DFT results

Within DFT-PBEsol, Cu1 Ru4 Ti3 [Pmmm] (cell parameters taken from Ti₃Ru₄Al) is found to have a resistivity at 300 K of 29.5 μΩ cm.
Pt1 Si2 Ti2 [Immm] was studied in DFT-PBEsol, where its resistivity at 300 K equals 30.4 μΩ cm.
Within DFT-r2SCAN, Mo1 Rh1 V2 [Fm3̄m] is found to have a resistivity at 300 K of 53.2 μΩ cm.
Within DFT-PBEsol, WRuAg2 [Ama2] is found to have a resistivity at 300 K of 85.0 μΩ cm.
Cu4 Rh1 Ta1 [F4̄3m] was studied in DFT-PBEsol, where its resistivity at 300 K equals 22.8 μΩ cm.
Within DFT-r2SCAN, Ca1 Ga1 Rh2 Si1 [I4mm] is found to have a resistivity at 300 K of 15.1 μΩ cm.
Within DFT-PBEsol, BaV2P2 [I4/mmm] is found to have a resistivity at 300 K of 31.6 μΩ cm.
ordered MoSb₀.₅P₀.₅ [Pmn2₁] was studied in DFT-r2SCAN, where its resistivity at 300 K equals 73.9 μΩ cm.